Simulation summary

At the r²SCAN level, vaesite (NiS2) shows an elastic tensor component C44 of 69.5 GPa and an elastic tensor component C66 of 69.5 GPa.
According to r²SCAN, NaBrO3 (P213) has an elastic tensor component C44 of 17.2 GPa and an elastic tensor component C66 of 17.2 GPa. As measured, it has a C44 of 15 GPa (cubic, single crystal, 298 K).
At the r²SCAN level, AlO(OH) (Pmn21) shows an elastic tensor component C44 of 174 GPa and an elastic tensor component C66 of 134 GPa.
At the r²SCAN level, Ca2N (No. 166) shows an elastic tensor component C44 of 3.4 GPa.